| formula | space group | lab value | method | result |
|---|---|---|---|---|
| CuLa<sub>3</sub>Ru | P-1 | - | r2SCAN | La 5d orbital occupancy per atom 2.3; normalized first moment of the occupied La 5d projected density of states about E<sub>F</sub> -1.68 eV; La 4f orbital occupancy per atom 0.2; normalized first moment of the occupied La 4f projected density of states about E<sub>F</sub> -1.63 eV; Ru 4d orbital occupancy per atom 7.4; normalized first moment of the occupied Ru 4d projected density of states about E<sub>F</sub> -2.05 eV |
| garnet-type Ca<sub>3</sub>Ge<sub>3</sub>O<sub>12</sub>Rh<sub>2</sub> | - | - | r2SCAN | band gap pressure coefficient 17.8 meV/GPa; computed V(dE_g/dV) -2.60 eV; computed dE_g^dir/d ln V -2.52 eV; K 146 GPa |
| B<sub>6</sub>Zr<sub>5</sub> | Cmmm | - | r2SCAN | average volume per atom 12.7 Å³ per atom |
| C<sub>14</sub>H<sub>16</sub>N<sub>2</sub>O<sub>6</sub>Zn | P-1 | - | r2SCAN+rVV10 | energy above the convex hull 138 meV/atom; cohesive energy 4.89 eV atom⁻¹; ρ 1.74 g/cm3 |
| HfP<sub>4</sub>Sc<sub>3</sub> | Cmmm | - | r2SCAN | imaginary part of the interband dielectric function at 3 eV 12; imaginary part of the interband dielectric function at 5 eV 9.4 |
| LaRhSi | Pnma | - | r2SCAN | imaginary part of the interband dielectric function at 3 eV 16; imaginary part of the interband dielectric function at 5 eV 11 |
| Nb2Ru5B2Sb | P4/mbm | - | r2SCAN | formation energy -0.46 eV atom⁻¹ |
| Ac<sub>2</sub>MoO<sub>6</sub>Sc | P2<sub>1</sub>/c | - | r2SCAN+U | EFG V<sub>zz</sub> (Mo) 0.55 ×10²¹ V/m²; EFG asymmetry parameter η at the Mo site 0.94; modulus of the molybdenum nuclear quadrupole coupling e²Qq/h 0.293 MHz; highest nuclear quadrupole resonance frequency of molybdenum 0.078 MHz |
| C<sub>4</sub>SSr<sub>5</sub> | Cm | - | r2SCAN | DOS at E<sub>F</sub> 0.40 per eV per atom |
| GaPdY<sub>2</sub> | P4/mmm | - | r2SCAN | minimum yttrium–palladium bond distance d<sub>min</sub> 3.03 Å; minimum yttrium–gallium bond distance d<sub>min</sub> 3.10 Å |
| Ir<sub>3</sub>Np<sub>2</sub>Rh<sub>3</sub> | Pmmm | - | r2SCAN | orbital-resolved DOS at E<sub>F</sub> for Np 6d (eV⁻¹ per Np atom) 0.32; orbital-resolved DOS at E<sub>F</sub> for Np 5f (eV⁻¹ per Np atom) 1.15; orbital-resolved DOS at E<sub>F</sub> for Rh 4d (eV⁻¹ per Rh atom) 0.61; orbital-resolved DOS at E<sub>F</sub> for Ir 5d (eV⁻¹ per Ir atom) 0.61 |
| Dy<sub>3</sub>Rb<sub>3</sub>S<sub>8</sub>Zr | R-3m | - | r2SCAN+rVV10 shifted to the HSE06 gap | static refractive index n(0) 2.21; ε<sub>∞</sub> 4.88; refractive index at 589 nm 2.34; double refraction at long wavelengths 0.144; Δn(589 nm) 0.194; photon energy hν at the 1 per micron onset of direct absorption 3.01 eV |
| HfSnTi<sub>4</sub> | P6/mmm | - | r2SCAN | ρλ along the worst axis 55.8 ×10⁻¹⁶ Ω m² |
| NpRb<sub>2</sub>SnTe<sub>4</sub> | P2/m | - | HSE06 | computed minimum vertical gap between the valence and conduction bands 0.56 eV |
| IrNi<sub>8</sub>S<sub>8</sub> | Fm-3m | - | r2SCAN | Bader partial charge averaged over Ni sites 0.50 e; Bader partial charge averaged over Ir sites 0.57 e; Bader partial charge averaged over S sites -0.57 e |
| Cl<sub>6</sub>LiPu | P-31m | - | r2SCAN+rVV10 | formation energy -1.80 eV atom⁻¹ |
| Br<sub>6</sub>CsNdSr | P-31c | - | r2SCAN+rVV10 | ab-plane hole mass 11 m_0; effective mass of holes in the c direction 2.2 m_0 |
| FLi<sub>2</sub>N<sub>2</sub>Ta | Pmmn | - | r2SCAN | VB1–VB2 splitting 0.48 eV |
| As<sub>3</sub>Sb<sub>2</sub>Sc<sub>6</sub>Te | C2/m | - | r2SCAN | ρλ along the worst axis 39.2 ×10⁻¹⁶ Ω m² |
| Ca<sub>2</sub>InPt<sub>2</sub> | Immm | - | r2SCAN | modulus of rigidity (G) 34.8 GPa; Young modulus 91.5 GPa; Poisson's ratio σ 0.32; ρ 8.62 g/cm3; K 78.7 GPa; universal anisotropy index A^U 0.59 |
| rosickyite (sulphur) | - | S (Fddd): refractive index 2.038 (native sulphur); S (α, orthorhombic, Fddd): size of the birefringence 0.288 (at 589 nm) | r2SCAN+rVV10 shifted to the HSE06 gap | static refractive index n(0) 2.25; ε<sub>∞</sub> 5.04; refractive index at 589 nm 2.36; double refraction at long wavelengths 0.350; Δn(589 nm) 0.411; ν<sub>d</sub> 15 |
| NbO<sub>4</sub>Tc | I4<sub>1</sub>md | - | r2SCAN | ⟨V<sub>Bader</sub>⟩(Nb) 9.4 Å3; ⟨V<sub>Bader</sub>⟩(Tc) 10.9 Å3; ⟨V<sub>Bader</sub>⟩(O) 11.9 Å3 |
| BaSn3 | P63/mmc | - | r2SCAN | real part of the relative permittivity at 633 nm 3.7; optical dielectric constant (imaginary part, 633 nm) 20 |
| H<sub>2</sub>O<sub>6</sub>P<sub>2</sub>Ti | P-3 | - | r2SCAN+U+rVV10 | energy above the convex hull 0.0 meV/atom; ρ 2.76 g/cm3 |